DFT results

BaCuO2 in P3121, neutral Ba vacancy, 36-atom cell, from the pure elements; MACE-MPA-0 (machine-learned potential); formation energy: 5.7 eV
Sc$_{3}$Ru$_{2}$Co, (110)-oriented film, film thickness ~9 Å, {110}-oriented with respect to the parent cubic axes, Mg in place of the outermost Co; HSE06; density of states within about 0.2 eV of the Fermi level: 0.648 states/eV per atom
BaMnP2Rh in F222, No. 22; PET-OMat-S (machine-learned potential); volume: 20 Å³ per atom
NbPd$_{5}$Al in P4/mmm, Pd-site Cu (Cu$_{Pd}$) (11-fold site), 1-in-20 replacement; HISS; density of states within about 0.4 eV of the Fermi level: 0.293 states/eV per atom